Computed values

r²SCAN gives Zr2Zn3Al [Pmm2] a worst-axis ρ0λ of 22.3 ×10⁻¹⁶ Ω m². r2SCAN+rVV10 predicts that LaKTe₂ [R-3m] has a centre of gravity of the occupied Te 5s states with respect to the top of the valence band of -9.60 eV, a tellurium 5p occupation number per atom of 4.8 and a centre of gravity of the occupied Te 5p states with respect to the top of the valence band of -1.20 eV. r²SCAN gives AlGa₄Mg [P6/mmm] an abs. cross section per particle volume (small sphere in water, 400–700 nm) of 3.9 μm²/μm³ and an abs. cross section per particle volume (small sphere in water, 700–1350 nm) of 0.60 μm²/μm³. r2SCAN+U shifted to the HSE06 gap predicts that TiNpFeO₆ [P4₂nm] has a refractive index at 589 nm (E ⊥ c) of 2.63 and a refractive index along the c axis at 589 nm of 2.97.